First-principles data

r2SCAN+rVV10 gives R3m NiS(10-11)/P-3m1 SnS$_{2}$(0001) (remark: this method failed a lab check: work of separation) a work of interfacial separation of 0.26 J/m^2.
r2SCAN with HSE06 band edges predicts that the amorphous Al$_{2}$O$_{3}$/crystalline Mo$_{3}$HfN$_{4}$ interface, with 7 O/nm² at the interface (remark: a learned potential made the glass; doubtful) has an E$_{F}$ − E$_{v}$ at the interface of 4.013 eV.
HSE06 + SOC gives the Si$_{0.9375}$Sn$_{0.0625}$–Si$_{0.5625}$Ge$_{0.4375}$ heterointerface, strained to Si (110) a ΔE$_{c}$ (Si$_{0.5625}$Ge$_{0.4375}$ relative to Si$_{0.9375}$Sn$_{0.0625}$) of 0.170 eV, a ΔE$_{v}$ (Si$_{0.9375}$Sn$_{0.0625}$ relative to Si$_{0.5625}$Ge$_{0.4375}$) of -0.197 eV, a computed band gap E$_{g}$ of Si$_{0.9375}$Sn$_{0.0625}$ of 0.778 eV and a computed band gap E$_{g}$ of Si$_{0.5625}$Ge$_{0.4375}$ of 0.752 eV.
r2SCAN with HSE06 band edges predicts that TiAl in contact with InAlAs$_{2}$(001) (remark: this method failed a lab check: a barrier's change between two contacts on one III–V crystal; this method failed a lab check: a barrier's change between two nitrides or other such compounds on Si or Ge) has an E$_{c}$ − E$_{F}$ at the interface of 0.47 eV and an E$_{F}$ − E$_{v}$ at the interface of 0.89 eV.
r2SCAN+rVV10 predicts that VSe$_{2}$/monolayer MoS$_{2}$ has a work of adhesion W$_{adh}$ for rigid separation of 0.298 J/m^2, an interfacial spacing of 3.396 angstrom, a contact work function of 5.225 eV and a vacuum-level shift ΔE$_{vac}$ upon sheet adsorption of -0.018 eV.
HSE06 + SOC gives Zn0.5625Cd0.4375S0.6875Se0.3125/Zn0.4375Mg0.5625S0.9375Te0.0625 on ZnSe(001) a ΔE$_{c}$ (Zn$_{0.4375}$Mg$_{0.5625}$S$_{0.9375}$Te$_{0.0625}$ relative to Zn$_{0.5625}$Cd$_{0.4375}$S$_{0.6875}$Se$_{0.3125}$) of 0.745 eV, a ΔE$_{v}$ (Zn$_{0.5625}$Cd$_{0.4375}$S$_{0.6875}$Se$_{0.3125}$ relative to Zn$_{0.4375}$Mg$_{0.5625}$S$_{0.9375}$Te$_{0.0625}$) of 0.207 eV, a computed band gap E$_{g}$ of Zn$_{0.5625}$Cd$_{0.4375}$S$_{0.6875}$Se$_{0.3125}$ of 2.286 eV and a computed band gap E$_{g}$ of Zn$_{0.4375}$Mg$_{0.5625}$S$_{0.9375}$Te$_{0.0625}$ of 3.238 eV.
r2SCAN+rVV10 with HSE06 band edges predicts that Ia-3 Lu2O3(110) on Pm-3m CsBr(110) has a ΔE$_{v}$ (Lu$_{2}$O$_{3}$ relative to CsBr) of 0.42 eV and a ΔE$_{c}$ (Lu$_{2}$O$_{3}$ relative to CsBr) of 0.57 eV.
r2SCAN with HSE06 band edges gives Eu in contact with ZnO(000-1) (remark: this method failed its lab check) an E$_{c}$ − E$_{F}$ at the interface of -0.34 eV and an E$_{F}$ − E$_{v}$ at the interface of 2.84 eV.
r²SCAN gives As in place of Ge or Si at the interface of Si0.5Ge0.5 on Si(111) (1.95×10¹⁴ per cm²) (remark: the alloy is an ordered stand-in) an energy change on moving the impurity from the main interface site to the Ge site in the bulk of Si$_{0.5}$Ge$_{0.5}$ of 0.09 eV.
r2SCAN+rVV10 gives Im-3m Cr(110) on P3121 B2O3(01-11) a shortest nearest-neighbor distance across the interface of 1.99 angstrom and an interfacial dipole of 0.38 eV.
r2SCAN+rVV10 with HSE06 band edges gives P4mm BaTiO$_{3}$(110) on a Pnma LaInO$_{3}$(100) substrate a ΔE$_{v}$ (BaTiO$_{3}$ relative to LaInO$_{3}$) of 0.06 eV and a ΔE$_{c}$ (BaTiO$_{3}$ relative to LaInO$_{3}$) of -1.01 eV.
r2SCAN+rVV10 predicts that Pd$_{2}$Si(11−21) covered by Ir(001) has a work of separation (WoS) of 4.28 J/m^2, a work of adhesion (limited to the metal's work of cohesion) of 4.28 J/m^2, a Young–Dupré contact angle of 78 ° and an interfacial separation of 1.50 angstrom.
r2SCAN+rVV10 gives Pbcn BiVO$_{4}$(010)/Pnna GeAsSe(001) a work of interfacial separation of 0.37 J/m^2, a shortest nearest-neighbor distance across the interface of 3.03 angstrom and an interfacial dipole of 0.43 eV.
r2SCAN+rVV10 predicts that Pnma SrNbO$_{3}$(010)/Fm-3m Rh$_{2}$P(100) has a work of interfacial separation of 3.91 J/m^2, a shortest nearest-neighbor distance across the interface of 2.27 angstrom and a ΔΦ (SrNbO$_{3}$ relative to Rh$_{2}$P) of -2.93 eV.
r2SCAN+rVV10 predicts that Pm-3m SrHg(110)/F-43m AlAs(110) (remark: this method failed a lab check: work of separation) has a work of interfacial separation of 1.43 J/m^2.
r2SCAN+rVV10 predicts that Im-3m Ta(100)/Pm-3m LuMg(100) has a work of interfacial separation of 2.84 J/m^2, a shortest nearest-neighbor distance across the interface of 2.94 angstrom and a ΔΦ (Ta relative to LuMg) of 0.65 eV.